Computed values

WC run on Y₂ZrTaAs₂ (Immm) (remark: doubtful: it includes the strain energy of another functional's geometry) finished: energy of mixing from YZrAs and YTaAs in the I4/mmm structure = 16.24 meV/atom